Computed values

| formula | symmetry | theory | theoretical least direct gap [eV] | theoretical band gap with spin-orbit coupling [eV] | theoretical least direct gap with spin-orbit coupling [eV] |
|---|---|---|---|---|---|
| Rb₂Na₂BaSb₂ | R3̄m | HSE06 | 1.42 | 1.11 | 1.23 |